Computed values

According to PBE0-D3(BJ)//ωB97X-D3(BJ), the gas-phase dissociative ionization e⁻ + HfCl4(SMe2) → HfCl4 + Me2S⁺ + 2 e⁻ (remark: not checked against measurements) has a thermochemical threshold at 0 K of 9.24 eV.

At the rev-vdW-DF2 level, the reaction CH3C(CH2)CHC(CH3)CH2O* → dmpd* + O* on Ru(0001) (dmpd: 2,4-dimethylpentadienyl) (remark: this method missed its lab check) shows a forward activation barrier from the adsorbed reactant of 0.71 eV.